compound	system	functional	remark	result
gaseous NiF3	name: nickel trifluoride	CCSD(T)//ωB97X-D3(BJ)	not checked against measurements	vertical electron affinity 4.56 eV; adiabatic electron affinity 4.89 eV; anion vertical detachment energy 5.53 eV
gaseous Nb(NEt2)	name: (diethylamido)niobium	B2GP-PLYP-D3(BJ)//ωB97X-D3(BJ)	not checked against measurements; spin-contaminated	vertical electron affinity 0.36 eV; adiabatic electron affinity 0.47 eV; anion vertical detachment energy 0.49 eV
gaseous FeH2(CO)	name: carbonyldihydridoiron	B2GP-PLYP-D3(BJ)//ωB97X-D3(BJ)	not checked against measurements; a ground state's spin is unsure; spin-contaminated; an electronic state is unsure; not a one-electron transition, so may not be a spectrum's first strong band	vertical electron affinity 0.68 eV
gaseous CoI(CO)2	name: dicarbonyliodocobalt	r2SCAN-D4//ωB97X-D3(BJ)	not checked against measurements; probably a little low, as the bonds to iodine come out too short	vertical electron affinity 1.73 eV; anion vertical detachment energy 2.34 eV
gaseous CuCl2	name: copper dichloride	B2GP-PLYP-D3(BJ)//ωB97X-D3(BJ)	not checked against measurements; the double hybrid and the other functionals disagree	vertical electron affinity 4.89 eV; adiabatic electron affinity 4.92 eV; anion vertical detachment energy 5.06 eV
gaseous GeCl3I	name: trichloroiodogermane	B2GP-PLYP-D3(BJ)//ωB97X-D3(BJ)	not checked against measurements; probably a little low, as the bonds to iodine come out too short	vertical electron affinity 1.02 eV; anion vertical detachment energy 3.31 eV
gaseous NbI2	name: niobium diiodide	PBE0-D3(BJ)//ωB97X-D3(BJ)	not checked against measurements; probably a little low, as the bonds to iodine come out too short	vertical electron affinity 1.81 eV; anion vertical detachment energy 2.10 eV
gaseous Mn(CO)5	name: pentacarbonylmanganese	ωB97M-V//ωB97X-D3(BJ)	not checked against measurements; the double hybrid and the other functionals disagree	vertical electron affinity 1.76 eV; adiabatic electron affinity 2.24 eV; anion vertical detachment energy 2.92 eV
gaseous Hf(EtCp)(NMe2)	name: (dimethylamido)(ethylcyclopentadienyl)hafnium	B2GP-PLYP-D3(BJ)//ωB97X-D3(BJ)	not checked against measurements; spin-contaminated	vertical electron affinity 0.20 eV; adiabatic electron affinity 0.33 eV; anion vertical detachment energy 0.36 eV
gaseous Sc(NH2)	name: amidoscandium	ωB97M-V//ωB97X-D3(BJ)	not checked against measurements	vertical electron affinity 0.28 eV; adiabatic electron affinity 0.43 eV
gaseous IrF5	name: iridium pentafluoride	PBE0-D3(BJ)//ωB97X-D3(BJ)	not checked against measurements	vertical electron affinity 4.33 eV; adiabatic electron affinity 4.74 eV; anion vertical detachment energy 5.05 eV
gaseous SeI4	name: selenium tetraiodide	PBE0-D3(BJ)//ωB97X-D3(BJ)	not checked against measurements; probably a little low, as the bonds to iodine come out too short	vertical electron affinity 2.82 eV; anion vertical detachment energy (the anion is rearranged) 3.97 eV
gaseous SnClI3	name: chlorotriiodotin	CCSD(T)//ωB97X-D3(BJ)	not checked against measurements; probably a little low, as the bonds to iodine come out too short	vertical electron affinity 1.62 eV; anion vertical detachment energy 3.04 eV
gaseous CrOBr	name: bromooxochromium	ωB97M-V//ωB97X-D3(BJ)	not checked against measurements	vertical electron affinity 1.80 eV; adiabatic electron affinity 2.04 eV; anion vertical detachment energy 2.27 eV
gaseous HfI2	name: hafnium diiodide	B2GP-PLYP-D3(BJ)//ωB97X-D3(BJ)	not checked against measurements; probably a little low, as the bonds to iodine come out too short	vertical electron affinity 1.38 eV; anion vertical detachment energy 1.52 eV
gaseous NiO	name: nickel monoxide	PBE0-D3(BJ)//ωB97X-D3(BJ)	not checked against measurements	vertical electron affinity 1.44 eV
gaseous FeI(CO)3	name: tricarbonyliodoiron	r2SCAN-D4//ωB97X-D3(BJ)	not checked against measurements; a ground state's spin is unsure; probably a little low, as the bonds to iodine come out too short	vertical electron affinity 1.71 eV; anion vertical detachment energy 3.28 eV
gaseous ZrI2	name: zirconium diiodide	r2SCAN-D4//ωB97X-D3(BJ)	not checked against measurements; probably a little low, as the bonds to iodine come out too short	vertical electron affinity 1.37 eV
gaseous ZnClI	name: chloroiodozinc	CCSD(T)//ωB97X-D3(BJ)	not checked against measurements; probably a little low, as the bonds to iodine come out too short	vertical electron affinity 0.34 eV; anion vertical detachment energy 2.30 eV
gaseous Ir(PF3)	name: (trifluorophosphine)iridium	CCSD(T)//ωB97X-D3(BJ)	not checked against measurements; includes a large, rough spin-orbit shift	vertical electron affinity 1.27 eV
gaseous NbOF	name: fluorooxoniobium	ωB97M-V//ωB97X-D3(BJ)	not checked against measurements; spin-contaminated	vertical electron affinity 1.23 eV
gaseous Fe(CO)3	name: tricarbonyliron	ωB97M-V//ωB97X-D3(BJ)	not checked against measurements; the double hybrid and the other functionals disagree; spin-contaminated	vertical electron affinity 0.93 eV
gaseous SiFBrI2	name: bromofluorodiiodosilane	PBE0-D3(BJ)//ωB97X-D3(BJ)	not checked against measurements	vertical electron affinity 0.39 eV; adiabatic electron affinity 1.61 eV; anion vertical detachment energy 2.78 eV
gaseous Mo(MeCp)	name: (methylcyclopentadienyl)molybdenum	B2GP-PLYP-D3(BJ)//ωB97X-D3(BJ)	not checked against measurements	vertical electron affinity 0.77 eV; adiabatic electron affinity 0.93 eV; anion vertical detachment energy 1.03 eV